First-principles data

Compound  Case  Method  Remark  Result
surface reaction CHOH(ad) → CH(ad) + OH(ad) on Si-terminated TiSi2(021) (C49 phase, axis order a < c < b)  -  r²SCAN+rVV10//rev-vdW-DF2  the same calculation in rev-vdW-DF2 missed its lab check  transition-state energy relative to the adsorbed reactant 0.66 eV
surface reaction NHNH_ads → NHN_ads + H_ads on single-crystal Ru(10-15)  -  rev-vdW-DF2  this method missed its lab check  transition-state energy relative to the adsorbed reactant 0.99 eV; apparent activation barrier, referenced to the gas-phase reactant -2.20 eV
the reaction SiI3* → SiI2* + I* on Si-terminated NbSi2(10-12)  -  rev-vdW-DF2  this method missed its lab check  transition-state energy relative to the adsorbed reactant 0.07 eV
elementary step AlClI2* → AlI2* + Cl* at the Al/Co-terminated (110) surface of CoAl  -  rev-vdW-DF2  this method missed its lab check; an adsorbate has partly split  transition-state energy relative to the adsorbed reactant 1.04 eV
the reaction NH2NH* → NH2* + NH* on Hf/N-terminated HfN(100)  -  RPBE//rev-vdW-DF2  the program warned about an electronic state  transition-state energy relative to the adsorbed reactant 0.64 eV
reaction Si(CH3)2(N(CH3)2)* → N(CH3)2* + Si(CH3)2* on Mo(110)  -  optB88-vdW//rev-vdW-DF2  the same calculation in rev-vdW-DF2 missed its lab check  transition-state energy relative to the adsorbed reactant 0.74 eV
reaction WH2(Cp)* → WH2* + (Cp)* on W(110)  -  optB88-vdW//rev-vdW-DF2  the same calculation in rev-vdW-DF2 missed its lab check; DFT didn't follow the whole path  transition-state energy relative to the adsorbed reactant 1.57 eV
surface reaction AlHI2* → AlHI* + I* on the Al-terminated γ-TiAl(110) surface  -  rev-vdW-DF2  this method missed its lab check  transition-state energy relative to the adsorbed reactant 0.21 eV; apparent activation barrier, referenced to the gas-phase reactant -2.07 eV
the reaction CH3C(C)CH2* → CH3CC* + CH2* on Al-terminated Al3Ta(110)  -  r²SCAN+rVV10//rev-vdW-DF2  the same calculation in rev-vdW-DF2 missed its lab check  transition-state energy relative to the adsorbed reactant 1.18 eV
conversion of (acac)Al(CH3CH(CH2)CH3)2* to (acac)Al(CH3CH(CH2)CH3)* plus CH3CH(CH2)CH3* on NiAl(110) terminated by both Al and Ni atoms  acac: acetylacetonate  rev-vdW-DF2  this method missed its lab check  transition-state energy relative to the adsorbed reactant 0.70 eV; apparent activation barrier, referenced to the gas-phase reactant -0.51 eV
CH2CF2(ads) → CHCF2(ads) + H(ads) on the Ir(111) surface  -  r²SCAN+rVV10//rev-vdW-DF2  the same calculation in rev-vdW-DF2 missed its lab check  transition-state energy relative to the adsorbed reactant 0.27 eV; apparent activation barrier, referenced to the gas-phase reactant -1.46 eV
F atom transfer from adsorbed SiHF to the Si-terminated CoSi2(111) surface, leaving SiH*  -  optB88-vdW//rev-vdW-DF2  the same calculation in rev-vdW-DF2 missed its lab check  transition-state energy relative to the adsorbed reactant 0.97 eV